{"compound": "elementary step AlH(CH3)2* → Al(CH3)2* + H* on the EtCp-precovered (2.5 per nm²) Al-terminated RuAl(100) surface", "system": "slab cell with a surface area of 1.61 nm²", "method": "rev-vdW-DF2", "remark": "the layer rearranges into a higher form than its reference, and a lower one may exist; the search may have missed a lower arrangement of the layer", "Al-H distance in the transition state (breaking bond) [Å]": 4.06, "magnitude of the transition state's imaginary frequency (rigid slab) [cm-1]": 759, "net Bader charge on the adsorbate in the transition state [e]": -0.15, "zero-point correction to the forward barrier [eV]": -0.08}
{"compound": "reaction AlH(N(CH3)3)* → Al(N(CH3)3)* + H* on Al/Cu-terminated θ-CuAl2(101)", "method": "rev-vdW-DF2", "Al-H distance in the transition state (breaking bond) [Å]": 2.13, "magnitude of the transition state's imaginary frequency (rigid slab) [cm-1]": 32, "net Bader charge on the adsorbate in the transition state [e]": 0.19, "zero-point correction to the forward barrier [eV]": -0.06}
{"compound": "the reaction AlH3(N(CH3)3)* → AlH2(N(CH3)3)* + H* on Al-terminated Al3Ti(110) precovered with 3.6 CH3CH(CH3)O per nm²", "system": "1.4 nm² cell", "method": "rev-vdW-DF2", "remark": "the layer rearranges into a higher form than its reference, and a lower one may exist", "Al-H distance in the transition state (breaking bond) [Å]": 2.25, "magnitude of the transition state's imaginary frequency (rigid slab) [cm-1]": 307, "net Bader charge on the adsorbate in the transition state [e]": -1.16, "zero-point correction to the forward barrier [eV]": -0.07}
{"compound": "the reaction AlH(Cp)* → Al(Cp)* + H* on Al/Cu-terminated η2-CuAl(001) (axes b < c < a)", "method": "rev-vdW-DF2", "Al-H distance in the transition state (breaking bond) [Å]": 2.81, "magnitude of the transition state's imaginary frequency (rigid slab) [cm-1]": 47, "net Bader charge on the adsorbate in the transition state [e]": -0.12, "zero-point correction to the forward barrier [eV]": -0.01}